DFT results

crystal & symmetry & case & theory & remark & result & experiment \\
\hline
tetragonal MgAg$_2$SiSe$_4$ & #121 & +1.5% uniaxial strain along [001] & DFT (PBEsol) & without LO-TO splitting & highest-frequency Γ mode without LO–TO splitting 405 cm^-1 & - \\
rhombohedral YHgNS & #166 & - & rVV10 & without LO-TO splitting & highest-frequency Γ mode without LO–TO splitting 313 cm^-1 & - \\
tetragonal Cs$_2$BiOF$_5$ & #107 & - & PBE0 & - & calculated min. direct gap 4.676 eV & - \\
monoclinic BaPb$_4$SnS$_6$ & #12 & - & WC & - & volume per atom 27 Å3/atom & - \\
monoclinic In$_2$ZrF$_6$ & #12 & +1% uniaxial strain along [100] & hybrid DFT (HSE06) & - & calculated band-gap energy 3.5 eV & - \\
TiSe2 & P63mc & -0.8% biaxial strain in the (0001) plane & r²SCAN+D3(BJ) & - & a 3.504 Å; unit-cell parameter c 12.38 Å; D$_{calc}$ 5.194 g/cm^3; average nearest-neighbor distance 2.538 Å; minimum first-shell coordination distance d$_{min}$ of Se 2.537 Å; longest Se bond length in the first coordination shell 2.542 Å & unstrained TiSe2 (hexagonal, P-3m1): density = 5.26 g/cm³ \\
hexagonal YPt$_2$Ga$_3$ & #191 & - & DFT (PBEsol) & - & product of resistivity and electron mean free path in the ab plane 13.13 10⁻¹⁶ Ω m²; bulk resistivity × MFP, c direction 13.83 10⁻¹⁶ Ω m²; isotropic Poisson ratio (VRH) 0.311; longitudinal sound speed in the polycrystalline material 4.494 km/s; transverse elastic wave velocity in the polycrystal 2.352 km/s; Debye temperature (elastic) 303.6 K & - \\
monoclinic Sn$_2$SiGe$_3$ & #8 & - & DFT (r2SCAN) & doubtful: the gap is so narrow that the bands may be crossed or inverted & calculated min. direct gap 0.050 eV & - \\
tetradymite-type Bi$_2$Te$_2$Se & - & +3.6% shear strain between [11-20] and [1-100] & r²SCAN+D3(BJ) & - & calculated band-gap energy 0.5 eV & Bi2Te2Se (R-3m): band gap = 0.3 eV (n-type) \\
hexagonal TiCoSi & #189 & +1.2% uniaxial strain along [11-20] & OFR2 & - & volume per atom 13 Å3/atom & - \\
tetragonal FeO$_2$ & #102 & +1.6% uniaxial strain along [100], other dimensions held & hybrid DFT (HSE06) & - & magnetization M 0.0 μB/atom & - \\
HgMgC4N4S4 & I-4 & - & vdW-DF3-opt1 & doubtful: it relaxed to a cell whose proportions differ from the given one's by over 8% & electron effective mass m* 1.47 m₀ & - \\